Within r2SCAN+rVV10, monoclinic Ba2InBiO (space group P2_1/m) is found to have a distance to the next valence band of 0.78 eV.
Within r²SCAN, tetragonal YHfRh2 (space group P4/mmm) is found to have an interband ε2 (0.5 eV) of 48, an interband ε2 (0.75 eV) of 29, an interband ε2 (1 eV) of 23, an interband ε2 (1.25 eV) of 17, an interband ε2 (1.5 eV) of 13 and an interband ε2 (2 eV) of 11.
Within r²SCAN, monoclinic La2PdGa2 (space group C2/m) is found to have a nearest neighbours (Ga–Ga) of 2.60 Å, a nearest neighbours (Pd–Ga) of 2.62 Å and a nearest neighbours (La–Pd) of 2.76 Å.
orthorhombic K2PbSnS4 (space group Pmn2_1) was studied in r2SCAN+rVV10, where its field gradient Vzz (K) equals 1.40 ×10²¹ V/m², its field gradient's asymmetry (K) equals 0.13, its quadrupole coupling size (K) equals 2.04 MHz, its highest NQR line (K) equals 1.02 MHz, its field gradient Vzz (Pb) equals -36.1 ×10²¹ V/m² and its field gradient's asymmetry (Pb) equals 0.48.